First-principles data

According to PBEsol, N segregated at the Σ9 (114)[1-10] symmetric tilt grain boundary in fcc Cu (1.08 nm² per solute atom) (remark: the same calculation in r2SCAN missed its lab check) has a minimum segregation energy over all sites, relative to an interstitial site in bulk Cu (negative if bound) of -0.54 eV.